First-principles data

crystal & system & functional & remark & result \\
\hline
bare TiN(100) & Mo(CO)6 adsorbed on a full inhibitor layer of N,N-dimethylaniline (bound by PhNMe2 → C8H10N* + ½ H2; 2.2 per nm²), less one molecule per cell,, 1.78 nm² cell & transition-state theory on rev-vdW-DF2//r²SCAN+rVV10 & not checked against measurements; its electronic state is in doubt; with estimated vibrations & Arrhenius activation energy of molecular desorption (250 °C) 1.17 eV; log10 of the rate constant of molecular desorption in s⁻¹ (150 °C) 5.0; log10 of the rate constant of molecular desorption in s⁻¹ (250 °C) 7.6; log10 of the rate constant of molecular desorption in s⁻¹ (350 °C) 9.4 \\
amorphous HfO2 with 6.7 OH per nm² & ZrCl4 adsorbed on a full inhibitor layer of aniline (bound by aniline + OH* → C6H6N* + H2O; 4.2 per nm²), 1.19 nm² cell & transition-state theory on r²SCAN+rVV10 & not checked against measurements; one patch of a glass that a learned potential made; with estimated vibrations & Arrhenius activation energy of molecular desorption (250 °C) 0.67 eV; log10 of the prefactor of molecular desorption in s⁻¹ (250 °C) 18.9; log10 of the rate constant of molecular desorption in s⁻¹ (150 °C) 10.9; log10 of the rate constant of molecular desorption in s⁻¹ (250 °C) 12.4 \\
(0001) surface of wurtzite CoO bearing 5.7 bridging OH groups per square nanometre, representing cobalt native oxide & H2O adsorbed on a full inhibitor layer of 3-hexyne (bound by hexyne + H* → C6H11*; 2.8 per nm²), 1.40 nm² cell & transition-state theory on HSE06-D3(BJ)//r²SCAN+rVV10 & r2SCAN+rVV10 missed its lab check on layers' densities and losses; includes a rearrangement of the surface & Arrhenius activation energy of molecular desorption (250 °C) 0.71 eV; log10 of the rate constant of molecular desorption in s⁻¹ (150 °C) 8.7; log10 of the rate constant of molecular desorption in s⁻¹ (250 °C) 10.3; log10 of the rate constant of molecular desorption in s⁻¹ (350 °C) 11.4; log10 of the rate constant of molecular desorption in s⁻¹ (450 °C) 12.2 \\
pristine Ru(0001) & bis(cyclopentadienyl)cobalt adsorbed on a full inhibitor layer of butanethiol (bound by BuSH → C4H9S* + ½ H2; 5.7 per nm²), less one molecule per cell,, 1.57 nm² cell & transition-state theory on optB88-vdW//r²SCAN+rVV10 & not checked against measurements; with estimated vibrations & Arrhenius activation energy of molecular desorption (250 °C) 0.55 eV; log10 of the rate constant of molecular desorption in s⁻¹ (150 °C) 9.9; log10 of the rate constant of molecular desorption in s⁻¹ (250 °C) 11.1; log10 of the rate constant of molecular desorption in s⁻¹ (350 °C) 12.0 \\
pristine Rh(111) & MoF6 adsorbed, 0.99 nm² cell & transition-state theory on optB88-vdW//r²SCAN+rVV10 & not checked against measurements; its electronic state is in doubt; r2SCAN+rVV10's magnetism here may be an artefact & Arrhenius activation energy of molecular desorption (250 °C) 0.99 eV; log10 of the rate constant of molecular desorption in s⁻¹ (150 °C) 3.8; log10 of the rate constant of molecular desorption in s⁻¹ (250 °C) 6.1; log10 of the rate constant of molecular desorption in s⁻¹ (350 °C) 7.6; log10 of the rate constant of molecular desorption in s⁻¹ (450 °C) 8.6 \\
pristine Mo(110) & AlCl3 adsorbed on a full inhibitor layer of (dimethylamino)trimethylsilane (bound by SiMe3(NMe2) → SiC5H14N* + ½ H2; 2.0 per nm²), 1.54 nm² cell & transition-state theory on r²SCAN+rVV10 & not checked against measurements; the inhibitors move aside, over an unknown barrier; with estimated vibrations & Arrhenius activation energy of molecular desorption (250 °C) 2.18 eV; log10 of the prefactor of molecular desorption in s⁻¹ (250 °C) 16.9; log10 of the rate constant of molecular desorption in s⁻¹ (150 °C) -9.1; log10 of the rate constant of molecular desorption in s⁻¹ (250 °C) -4.1; log10 of the rate constant of molecular desorption in s⁻¹ (350 °C) -0.7 \\
a-SiO$_{2}$ slab with 4.1 surface OH per nm² & GaCl3 adsorbed on a full inhibitor layer of (dimethylamino)trimethylsilane (bound by SiMe3(NMe2) + H* → SiC3H9* + C2H7N; 2.8 per nm²), less one molecule per cell,, 1.45 nm² cell & transition-state theory on ωB97M-V//r²SCAN+rVV10 & not checked against measurements; one patch of a glass that a learned potential made; the slab has a lower form; with estimated vibrations & Arrhenius activation energy of molecular desorption (250 °C) 1.13 eV; log10 of the rate constant of molecular desorption in s⁻¹ (150 °C) 4.4; log10 of the rate constant of molecular desorption in s⁻¹ (250 °C) 7.0; log10 of the rate constant of molecular desorption in s⁻¹ (350 °C) 8.7 \\
a-Al$_{2}$O$_{3}$ with 7.2 F/nm² & bis(ethylbenzene)molybdenum adsorbed, 2.22 nm² cell & transition-state theory on HSE06-D3(BJ)//r²SCAN+rVV10 & not checked against measurements; a structure isn't fully relaxed; one patch of a glass that a learned potential made; the slab has a lower form & Arrhenius activation energy of molecular desorption (250 °C) 1.28 eV; log10 of the rate constant of molecular desorption in s⁻¹ (150 °C) 3.1; log10 of the rate constant of molecular desorption in s⁻¹ (250 °C) 6.0; log10 of the rate constant of molecular desorption in s⁻¹ (350 °C) 8.0; log10 of the rate constant of molecular desorption in s⁻¹ (450 °C) 9.4 \\
bare cubic TaN(100), distorted & tricarbonyl(cycloheptatriene)molybdenum adsorbed, 1.54 nm² cell & transition-state theory on optB88-vdW//r²SCAN+rVV10 & not checked against measurements; a structure isn't fully relaxed; its electronic state is in doubt; the adsorbed molecule has a nearly broken bond; the ideal slab's distortion is peculiar to this cell & Arrhenius activation energy of molecular desorption (250 °C) 3.40 eV; log10 of the rate constant of molecular desorption in s⁻¹ (150 °C) -19.5; log10 of the rate constant of molecular desorption in s⁻¹ (250 °C) -11.8; log10 of the rate constant of molecular desorption in s⁻¹ (350 °C) -6.5; log10 of the rate constant of molecular desorption in s⁻¹ (450 °C) -2.8 \\
pristine W(110) & MoF6 adsorbed on a full inhibitor layer of butanethiol (bound by BuSH → C4H9S* + ½ H2; 6.1 per nm²), 1.48 nm² cell & transition-state theory on optB88-vdW//r²SCAN+rVV10 & not checked against measurements; each molecule is taken to wait as the bound ion; the adsorbed precursor is ionized, so this holds only at about one per cell; with estimated vibrations & Arrhenius activation energy of molecular desorption (400 °C) 1.42 eV; log10 of the rate constant of molecular desorption in s⁻¹ (250 °C) 1.6; log10 of the rate constant of molecular desorption in s⁻¹ (400 °C) 4.7; log10 of the rate constant of molecular desorption in s⁻¹ (550 °C) 6.6 \\
2×1 reconstruction of Si(100) with one OH and one H coadsorbed on each dimer and OH at the same end of every dimer in a row & tricarbonyl(trimethylenemethane)ruthenium adsorbed on a full inhibitor layer of (dimethylamino)trimethylsilane (bound by SiMe3(NMe2) + H* → SiC3H9* + C2H7N; 3.4 per nm²), less one molecule per cell,, 1.18 nm² cell & transition-state theory on optB88-vdW//r²SCAN+rVV10 & not checked against measurements; with estimated vibrations & Arrhenius activation energy of molecular desorption (250 °C) 0.86 eV; log10 of the rate constant of molecular desorption in s⁻¹ (150 °C) 7.3; log10 of the rate constant of molecular desorption in s⁻¹ (250 °C) 9.3; log10 of the rate constant of molecular desorption in s⁻¹ (350 °C) 10.6 \\
amorphous Si$_{2}$N$_{2}$O with surface coverages of 1.7 nm⁻² for NH$_{2}$, 3.4 nm⁻² for OH and 3.4 nm⁻² for NH & bis(cyclopentadienyl)ruthenium adsorbed, 1.18 nm² cell & transition-state theory on HSE06-D3(BJ)//r²SCAN+rVV10 & not checked against measurements; one patch of a glass that a learned potential made; the slab has a lower form & Arrhenius activation energy of molecular desorption (250 °C) 0.73 eV; log10 of the rate constant of molecular desorption in s⁻¹ (150 °C) 7.8; log10 of the rate constant of molecular desorption in s⁻¹ (250 °C) 9.5; log10 of the rate constant of molecular desorption in s⁻¹ (350 °C) 10.6; log10 of the rate constant of molecular desorption in s⁻¹ (450 °C) 11.4 \\